DFT results

Crystal  Case  Functional  Remark  Result
dissociation of adsorbed PtF3 into adsorbed PtF2 and an adsorbed F atom on Si-terminated PtSi(011) (axes b < a < c)  -  RPBE//rev-vdW-DF2  this method puts whole depositions too far uphill  reaction energy E_rxn, non-interacting separate adsorbates -1.26 eV
clean (100) surface of TiN  reaction EtSH → SH* + C2H5* (EtSH = ethanethiol), 1.16 nm² cell  r²SCAN+rVV10  not checked against measurements  ΔE_r for forming the adsorbed products from the non-interacting reactants -1.50 eV
amorphous TiO2 with 4.1 OH/nm²  reaction [C5H7O2]* + Ru(tmm)(CO)3 → [C5H7O2]Ru(tmm)(CO)2* + CO (Ru(tmm)(CO)3 = tricarbonyl(trimethylenemethane)ruthenium) at a full inhibitor layer of acetylacetone (enol) (bound by Hacac + OH* → C5H7O2* + H2O; 2.0 per nm²), less one molecule per cell,, 1.46 nm² cell  optB88-vdW//r²SCAN+rVV10  not checked against measurements; one patch of a glass that a learned potential made  ΔE_r for forming the adsorbed products from the non-interacting reactants 0.78 eV; reaction energy between isolated reactants and isolated products 1.05 eV
otherwise hydrogen-terminated Si(110) surface  reaction Ge2H6(g) → GeH3* + GeH3* (dissociative adsorption) at two bonded surface atoms (bare Si and bare Si), 1.25 nm² cell  HSE06-D3(BJ)//r²SCAN+rVV10 with a CCSD(T) cluster correction  not checked against measurements; other bonds change too; the product isn't quite the equation's  ΔE_rxn from the separated reactants to the product -1.22 eV
surface reaction CH3CH2C_ads → CH3CHC_ads + H_ads on CoSi(100), Co/Si termination  -  r²SCAN+rVV10//rev-vdW-DF2  not checked against measurements; the slab's lower magnetic state isn't used  reaction energy E_rxn, non-interacting separate adsorbates 0.46 eV
*BH2N(C(CH3)(NCH(CH3)2))(CH(CH3)2) → *BHN(C(CH3)(NCH(CH3)2))(CH(CH3)2) + *H step on cobalt (0001)  -  optB88-vdW//rev-vdW-DF2  not checked against measurements  reaction energy E_rxn, non-interacting separate adsorbates -0.03 eV
reaction Hdmap* → dmap* + H* on Ni-terminated δ-Ni2Si(100) (axes b < a < c)  Hdmap: 1-dimethylamino-2-propanol, dmap: 1-dimethylamino-2-propoxide  RPBE//rev-vdW-DF2  not checked against measurements  reaction energy E_rxn, non-interacting separate adsorbates -0.17 eV
reaction Ni(CH2CHCH2)(Cp)* + H* → Ni(CH2CHCH2)* + CpH* on Al/Ni-terminated NiAl(110)  -  RPBE//rev-vdW-DF2  this method puts whole depositions too far uphill  reaction energy E_rxn, non-interacting separate adsorbates 0.10 eV
H abstraction from adsorbed SiH3OC(CF3)(CHC(CF3)(O)), giving SiH2OC(CF3)(CHC(CF3)(O))* + H*, on Ir(211)  -  RPBE//rev-vdW-DF2  not checked against measurements; a pose with a barely broken bond is lower  reaction energy E_rxn, non-interacting separate adsorbates -1.55 eV
reaction Ru(hfac)* + O* → Ru(CF3C(O)CC(CF3)O)* + OH* on Ru(0001)  hfac: hexafluoroacetylacetonate  optB88-vdW//rev-vdW-DF2  this method puts whole depositions too far uphill  reaction energy E_rxn, non-interacting separate adsorbates 0.58 eV
elementary step CH3CCH2* + O* → CH3CCH* + OH* on Mo(110)  -  r²SCAN+rVV10//rev-vdW-DF2  not checked against measurements  reaction energy E_rxn, non-interacting separate adsorbates -0.12 eV
the reaction cyclo[CH(SiCl3)CHCHCHCH]* → cyclo[CH(SiCl2)CHCHCHCH]* + Cl* on Si-terminated TaSi2(10-12)  -  r²SCAN+rVV10//rev-vdW-DF2  not checked against measurements  reaction energy E_rxn, non-interacting separate adsorbates -0.95 eV
dissociation of adsorbed BN into adsorbed B and N on Ni/Si-terminated NiSi(111)  -  rev-vdW-DF2  not checked against measurements  reaction energy E_rxn, non-interacting separate adsorbates 0.40 eV
dissociation step *CHCHCC → *C2H2 + *C2 on the (110) facet of RhAl terminated by both Al and Rh  -  optB88-vdW//rev-vdW-DF2  not checked against measurements  reaction energy E_rxn, non-interacting separate adsorbates -0.01 eV
non-crystalline Si3N4 with 4.3 surface NH2 and 4.3 surface NH per square nanometer  reaction NH2* + nPrCOOH → C4H7O2* + NH3 (nPrCOOH = butanoic acid), 1.16 nm² cell  rev-vdW-DF2//r²SCAN+rVV10  not checked against measurements; its edge-sharing tetrahedra may be unusually reactive; one patch of a glass that a learned potential made; the slab has a lower form  ΔE_r for forming the adsorbed products from the non-interacting reactants -0.86 eV; reaction energy between isolated reactants and isolated products -0.68 eV; energy cost of desorbing the volatile by-product 0.18 eV
organosilicate glass (SiCOH) with 25% of the bridging O atoms replaced by CH2 (Si32C16O48H32 supercell)  reaction Si-C + H2 → Si-H + H-C of one molecule with one Si-C bond, at one 1.87 Å bond picked as typical, with the attacked Si bonded to 1 O and 3 C, and the leaving C to 2 H and 2 Si at angles of 109°, 110° and 116° to the bond  r²SCAN+rVV10  this method missed its lab check on reaction energies; the glass is a bond-switching model  energy of the product minus that of the free molecule plus the empty glass 0.37 eV